Calculations on the reaction InMe3 → InMe2* + Me* (dissociative adsorption) on bare p(2×2) reconstruction of Ge(100), dimers buckled (1.28 nm² simulation cell) with r2SCAN+rVV10 (remark: this method missed its lab check on barriers; no saddle was found) yield a ΔE‡ (from the start of the path) of 0.00 eV.
Calculations on the etch step (*O)3Si(CH3) + H2O(g) → (*O)2Si(CH3)(OH) + *OH (H2O breaking the Si-O back bond) on α-cristobalite SiO2(101) surface with 4.9 single silanols/nm² (lateral cell size: 1.63 nm²) with HSE06-D3(BJ)//r2SCAN+rVV10 with a CCSD(T) cluster correction (remark: r2SCAN+rVV10 missed its lab check on barriers) yield a ΔE‡ relative to the adsorbed reactants of 2.38 eV.